DFT results

r2SCAN+rVV10 gives amorphous Al80Si20 oxide (remark: a learned potential made the glass) a density of 3.019 g/cm³, a Young's modulus of 130 GPa, a mean coordination of the cations of 4.46, a mean bond length of 1.779 Å and a formation energy of -3.15 eV/atom.
r2SCAN meta-GGA predicts that amorphous Fe–Ta–B (63 at.% Fe, 20 at.% Ta and 17 at.% B) (remark: a learned potential made the glass) has a density of 10.18 g/cm³, a mean coordination of 12.2, a mean bond length of 2.571 Å and a formation energy of 0.0376 eV/atom.
r2SCAN+rVV10 predicts that amorphous Ta₀.₆₉Zn₀.₁₆Ti₀.₁₅Ox (remark: a learned potential made the glass) has a density of 7.050 g/cm³, a Young's modulus of 103 GPa, a mean coordination of the cations of 5.51, a mean bond length of 1.966 Å and a formation energy of -2.93 eV/atom.
r2SCAN meta-GGA predicts that amorphous Co–Al–Fe–B (41 at.% Co, 20 at.% Al, 15 at.% Fe and 24 at.% B) (remark: a learned potential made the glass) has a density of 6.616 g/cm³, a mean coordination of 12.1, a mean bond length of 2.435 Å and a formation energy of -0.123 eV/atom.
r2SCAN+rVV10 gives amorphous Al₀.₅₇Zr₀.₂₂Hf₀.₂₁Ox (remark: a learned potential made the glass) a density of 5.322 g/cm³, a Young's modulus of 150 GPa, a mean coordination of the cations of 5.38, a mean bond length of 1.965 Å and a formation energy of -3.43 eV/atom.
r2SCAN+rVV10 predicts that amorphous Pb37Te63 oxide (remark: a learned potential made the glass) has a density of 6.592 g/cm³, a Young's modulus of 32.9 GPa, a mean coordination of the cations of 4.46, a mean bond length of 2.202 Å and a formation energy of -1.19 eV/atom.
r2SCAN+rVV10 predicts that amorphous Ba₀.₃₈W₀.₀₅Te₀.₅₇Ox (remark: a learned potential made the glass) has a density of 5.282 g/cm³, a Young's modulus of 30.9 GPa, a mean coordination of the cations of 5.23, a mean bond length of 2.401 Å and a formation energy of -1.93 eV/atom.
r2SCAN meta-GGA gives amorphous W–P (76 at.% W and 24 at.% P) (remark: a learned potential made the glass) a density of 15.89 g/cm³, a mean coordination of 11.8, a mean bond length of 2.793 Å and a formation energy of 0.129 eV/atom.